Computed values

hydroxyl-terminated α-Al₂O₃(0001), 15.3 bridging OH per nm², reaction W(CO)6 → W(CO)5* + CO (neutral ligand's displacement), 1.37 nm² cell by ωB97M-V//r²SCAN+rVV10 (remark: not checked against measurements) → E_ads of the unreacted molecule (negative = bound) -0.48 eV, ΔE_rxn from the separated reactants to the separated products 0.47 eV, best-site reaction energy including product desorption, from separated reactants to separated products (best of the sites found) 0.22 eV, E(adsorbed products) − E(separated reactants), before desorption 0.27 eV, ΔE_des of the gaseous product 0.20 eV
Ge(100)-(2×1):H, one H per surface dimer atom, reaction Ge-H* + Ti(NMe2)4 → Ge-NMe2* + TiH(NMe2)3 (ligand's swap with surface hydrogen), 1.28 nm² cell by RPBE//r²SCAN+rVV10 (remark: not checked against measurements) → E_ads of the unreacted molecule (negative = bound) 0.61 eV, ΔE_rxn from the separated reactants to the separated products 1.10 eV, E(adsorbed products) − E(separated reactants), before desorption 2.15 eV, ΔE_des of the gaseous product -1.05 eV
α-cristobalite SiO₂(101) at 4.9 OCH₃/nm², etch step (*O)3Si(OCH3) + HCl(g) → (*O)2SiCl(OCH3) + *OH (HCl breaking the Si-O back bond), 1.63 nm² cell by r²SCAN+rVV10 (remark: not checked against measurements) → adsorption energy ΔE_ads of the unreacted species (more negative = more strongly bound) -0.39 eV, energy of the product state with respect to the non-interacting reactants 1.01 eV, ΔE_r for the best of the sites examined (separated reactants to product) 0.23 eV
(0001) face of β-Si₃N₄ bearing 6.0 NH₂ and 6.0 NH per 100 Å², reaction Ga-N-H* + SiH2Cl2 → Ga-N-SiH2Cl* + HCl (next cycle's ligand exchange; following N-H* + GaMe3 → N-GaMe2* + CH4 and then N-GaMe2* + NH3 → N-GaMe(NH2)* + CH4 and then N-GaMe(NH2)* + NH3 → N-Ga(NH2)2* + CH4; the grafted Ga is bonded to one N and one NH2 of the surface), 1.50 nm² cell by HSE06-D3(BJ)//r²SCAN+rVV10 (remark: not checked against measurements) → binding energy of the reactant to the surface (negative if bound) -1.48 eV, ΔE_rxn (separated reactants → separated products) -0.15 eV, final-state energy with the by-product desorbed, referenced to the isolated reactants (best site found) -0.22 eV, energy of reaction with all products still adsorbed, relative to the isolated reactants -1.31 eV, energy required to desorb the gaseous product 1.16 eV
clean Si(111)-(2×2) adatom–rest-atom surface, etch step CCl4(g) → CCl3 (on 1 Si) + Cl (on 1 Si) (CCl4 breaking its C-Cl bond), 1.54 nm² cell by r²SCAN+rVV10 (remark: not checked against measurements) → adsorption energy E_ads prior to reaction, with negative values for exothermic adsorption -0.60 eV, reaction energy ΔE_r from the isolated reactants to the product -3.70 eV
(110) face of GaAs with no preadsorbed species, etch step *Ga + *AsH2 + HBr(g) → *Ga-Br + AsH3(g) (HBr turning AsH2 into AsH3; once the site has reacted with 2 HBr), 1.35 nm² cell by HSE06-D3(BJ)//r²SCAN+rVV10 (remark: not checked against measurements) → adsorption energy ΔE_ads of the unreacted species (more negative = more strongly bound) -0.75 eV, ΔE (separated reactants → separated products) -0.09 eV, ΔE on going from isolated reactants to isolated products at the preferred site among those tested -0.54 eV, reaction energy ΔE_r (free reactants to adsorbed products, desorption excluded) -1.31 eV
(100)-oriented Si₀.₅Ge₀.₅ with a 2×1 surface whose dimer atoms each carry one H, etch step (*Ge)2(*SiH)Ge• + CH2F2(g) → (*Ge)2(*SiH)GeF + CH2F(g) (the dangling bond taking F from CH2F2), 1.22 nm² cell by r²SCAN+rVV10 (remark: not checked against measurements; one random arrangement of the alloy) → adsorption energy ΔE_ads of the unreacted species (more negative = more strongly bound) -0.22 eV, ΔE (separated reactants → separated products) 0.29 eV, reaction energy ΔE_r (free reactants to adsorbed products, desorption excluded) 0.03 eV, E_des of the gaseous product 0.26 eV
bare rutile TiO2(110), ligand transfer O* + Htfac → O-H* + tfac* (tfac = trifluoroacetylacetonate), which hands tfac to a top Ti atom (originally bonded to 5 O), 1.15 nm² cell by ωB97M-V//r²SCAN+rVV10 (remark: not checked against measurements; sensitive to the slab's thickness) → adsorption energy E_ads prior to reaction, with negative values for exothermic adsorption -1.59 eV, reaction energy ΔE_r from the isolated reactants to the product -2.33 eV